Computed values

| crystal | space group | method | result |
|---|---|---|---|
| Zr6AlTe2 | P-62m | DFT-r2SCAN | interband part of Im ε(ω) at a photon energy of 0.5 eV 64; interband part of Im ε(ω) at a photon energy of 0.75 eV 41; interband part of Im ε(ω) at a photon energy of 1 eV 31; interband part of Im ε(ω) at a photon energy of 1.25 eV 36; interband part of Im ε(ω) at a photon energy of 1.5 eV 37; interband part of Im ε(ω) at a photon energy of 2 eV 23 |
| monoclinic Ga5 In4 Zn1 | C2, #5 | DFT-r2SCAN | interband part of Im ε(ω) at a photon energy of 3 eV 7.1; interband part of Im ε(ω) at a photon energy of 5 eV 1.8 |
| TiMn2Al5 | I4/mmm | DFT-r2SCAN | interband part of Im ε(ω) at a photon energy of 0.5 eV 48; interband part of Im ε(ω) at a photon energy of 0.75 eV 31; interband part of Im ε(ω) at a photon energy of 1 eV 35; interband part of Im ε(ω) at a photon energy of 1.25 eV 35; interband part of Im ε(ω) at a photon energy of 1.5 eV 28; interband part of Im ε(ω) at a photon energy of 2 eV 25 |
| monoclinic Cu1 Ir1 La4 | P21/m, #11 | DFT-r2SCAN | interband part of Im ε(ω) at a photon energy of 0.5 eV 89; interband part of Im ε(ω) at a photon energy of 0.75 eV 56; interband part of Im ε(ω) at a photon energy of 1 eV 43; interband part of Im ε(ω) at a photon energy of 1.25 eV 36; interband part of Im ε(ω) at a photon energy of 1.5 eV 27; interband part of Im ε(ω) at a photon energy of 2 eV 15 |
| Y2PdAl3 | P63/mmc | DFT-r2SCAN | interband part of Im ε(ω) at a photon energy of 3 eV 11; interband part of Im ε(ω) at a photon energy of 5 eV 9.5 |
| tetragonal C1 Cr2 Np1 Si2 | P4/mmm, #123 | DFT-r2SCAN | interband part of Im ε(ω) at a photon energy of 3 eV 15; interband part of Im ε(ω) at a photon energy of 5 eV 11 |
| Hf3Ni2CuZn3 | P-62m | DFT-r2SCAN | interband part of Im ε(ω) at a photon energy of 0.5 eV 51; interband part of Im ε(ω) at a photon energy of 0.75 eV 40; interband part of Im ε(ω) at a photon energy of 1 eV 23; interband part of Im ε(ω) at a photon energy of 1.25 eV 22; interband part of Im ε(ω) at a photon energy of 1.5 eV 20; interband part of Im ε(ω) at a photon energy of 2 eV 28 |
| tetragonal Mg2 Pd9 Ti1 | P4/mmm, #123 | DFT-r2SCAN | interband part of Im ε(ω) at a photon energy of 0.5 eV 63; interband part of Im ε(ω) at a photon energy of 0.75 eV 38; interband part of Im ε(ω) at a photon energy of 1 eV 24; interband part of Im ε(ω) at a photon energy of 1.25 eV 24; interband part of Im ε(ω) at a photon energy of 1.5 eV 35; interband part of Im ε(ω) at a photon energy of 2 eV 31 |
| tetragonal Co1 Pt2 Zr1 | P4/mmm, #123 | DFT-r2SCAN | interband part of Im ε(ω) at a photon energy of 0.5 eV 26; interband part of Im ε(ω) at a photon energy of 0.75 eV 23; interband part of Im ε(ω) at a photon energy of 1 eV 27; interband part of Im ε(ω) at a photon energy of 1.25 eV 31; interband part of Im ε(ω) at a photon energy of 1.5 eV 31; interband part of Im ε(ω) at a photon energy of 2 eV 40 |
| tetragonal Al2 Co1 Pt1 | P4/mmm, #123 | DFT-r2SCAN | interband part of Im ε(ω) at a photon energy of 0.5 eV 22; interband part of Im ε(ω) at a photon energy of 0.75 eV 18; interband part of Im ε(ω) at a photon energy of 1 eV 16; interband part of Im ε(ω) at a photon energy of 1.25 eV 10; interband part of Im ε(ω) at a photon energy of 1.5 eV 8.4; interband part of Im ε(ω) at a photon energy of 2 eV 9.1 |
| tetragonal Co1 Fe6 Ge1 | P4/mmm, #123 | DFT-r2SCAN | interband part of Im ε(ω) at a photon energy of 0.5 eV 49; interband part of Im ε(ω) at a photon energy of 0.75 eV 42; interband part of Im ε(ω) at a photon energy of 1 eV 38; interband part of Im ε(ω) at a photon energy of 1.25 eV 33; interband part of Im ε(ω) at a photon energy of 1.5 eV 26; interband part of Im ε(ω) at a photon energy of 2 eV 20 |
| tetragonal Co4 Mn1 | I4/m, #87 | DFT-r2SCAN | interband part of Im ε(ω) at a photon energy of 3 eV 15; interband part of Im ε(ω) at a photon energy of 5 eV 6.7 |
| Ti3Rh4In | R-3m | DFT-r2SCAN | interband part of Im ε(ω) at a photon energy of 3 eV 25; interband part of Im ε(ω) at a photon energy of 5 eV 11 |
| orthorhombic Au4 Ba3 Ca4 | Immm, #71 | DFT-r2SCAN | interband part of Im ε(ω) at a photon energy of 0.5 eV 62; interband part of Im ε(ω) at a photon energy of 0.75 eV 44; interband part of Im ε(ω) at a photon energy of 1 eV 29; interband part of Im ε(ω) at a photon energy of 1.25 eV 23; interband part of Im ε(ω) at a photon energy of 1.5 eV 17; interband part of Im ε(ω) at a photon energy of 2 eV 8.2 |
| YRuRh | Imma | DFT-r2SCAN | interband part of Im ε(ω) at a photon energy of 3 eV 16; interband part of Im ε(ω) at a photon energy of 5 eV 8.1 |
| VFeIrZn | F-43m | DFT-r2SCAN | interband part of Im ε(ω) at a photon energy of 0.5 eV 70; interband part of Im ε(ω) at a photon energy of 0.75 eV 59; interband part of Im ε(ω) at a photon energy of 1 eV 42; interband part of Im ε(ω) at a photon energy of 1.25 eV 40; interband part of Im ε(ω) at a photon energy of 1.5 eV 32; interband part of Im ε(ω) at a photon energy of 2 eV 30 |